First-principles data

At the LDA level, the (100) surface plane of Ta₂AsP in Imm2 (10.1 Å slab) shows a work function Φ of 4.91 eV. According to LDA, the (110) surface plane of L10 AuCu (10.1 Å slab) has a work function Φ of 5.20 eV. According to GGA-PBE, the (100) surface plane of Al₃As₂Bi in I-4m2 (6.2 Å slab) has a work function Φ of 4.53 eV. According to r²SCAN, a (110) film of CeTe (about 8 Å thick, with Bi for the outermost Ce) has a work function Φ of 4.26 eV. At the GGA-PBE level, the (110) surface of zinc-blende HfC in F-43m (8.8 Å film) (remark: doubtful) shows a work function Φ of 3.02 eV. Experimentally, HfC (Fm-3m) has a work function of 3.4 eV. According to r2SCAN+SOC, a sheet of TaWS4 in Pmma (4 layers) has a work function Φ of 6.00 eV. According to r²SCAN, the (100) surface plane of thorium cobalt arsenide (ThCo₂As₂) in P4/nmm (6.2 Å slab) (remark: doubtful) has a work function Φ of 3.82 eV. At the r2SCAN+D3(BJ)-ATM level, the (010) surface plane of NaLiGa₈ intermetallic in C2/m (8.4 Å slab) shows a work function Φ of 3.95 eV.